ordered Hf0.75Ti0.25MoN (I4mm) by r2SCAN+D3(BJ)-ATM → ΔE_f -1.27 eV per atom
AlGeO3 (P-31m) by DFT (PBEsol) → ΔE_f -2.32 eV per atom
Co2La3LuSn5 (Cm) by HSE06 hybrid DFT → ΔE_f -0.55 eV per atom
Ga3N2P (P3m1) by HSE06 hybrid DFT (remark: doubtful: it includes the strain energy of another functional's geometry) → ΔE_f -0.27 eV per atom
Bi2PY3 (P-3m1) by DFT (PBEsol) → ΔE_f -1.16 eV per atom
CoCu12Pt (R-3) by DFT (PBEsol) (remark: not the ground state) → ΔE_f 0.02 eV per atom
ordered Ba0.5Sr0.5CaCuN (Amm2) by DFT-LDA (remark: doubtful: it includes the strain energy of another functional's geometry) → ΔE_f -0.55 eV per atom
Na4CdAs2 (R-3m) by r2SCAN+D3(BJ) (remark: doubtful: it includes the strain energy of another functional's geometry) → ΔE_f -0.50 eV per atom
Ga4TeSeS2 (Pm) by r2SCAN+D3(BJ)-ATM → ΔE_f -0.66 eV per atom
Rb2Ag2HfTe4 (C222) by r2SCAN meta-GGA → ΔE_f -0.90 eV per atom
ordered LaAu2ZnAl0.5Ga0.5 (C222) by r2SCAN meta-GGA → ΔE_f -0.69 eV per atom
HfIn2 (Cmmm) by AM05 (remark: doubtful: it includes the strain energy of another functional's geometry) → ΔE_f -0.18 eV per atom
Hf4MgN5 (I4/m) by MACE-MPA-0 (machine-learned potential) → ΔE_f -1.71 eV per atom
AgAu2RhSc4 (R-3m) by r2SCAN meta-GGA → ΔE_f -0.77 eV per atom
SnTe2 (P-3m1) by HSE06 hybrid DFT (remark: doubtful: it includes the strain energy of another functional's geometry) → ΔE_f -0.08 eV per atom
Mg2Ir2LiZn3 (C222) by TM → ΔE_f -0.22 eV per atom